Within HSE06, an O vacancy with added H near the interface of SiO2 on the polar faces of 4H-SiC (model 3) (0.8 Å into a-SiO<sub>2</sub> from interface 1 (a-SiO<sub>2</sub> on Si-face (0001) 4H-SiC)) (remark: one site in one model; not checked against measurements) is found to have a binding energy (positive if bound) relative to interstitial H 5.0 Å into the amorphous SiO2 (Fermi level at the VBM of 4H-SiC) of 0.56 eV and a binding energy (positive if bound) relative to interstitial H 5.0 Å into the amorphous SiO2 (Fermi level at mid-gap of 4H-SiC) of 0.56 eV.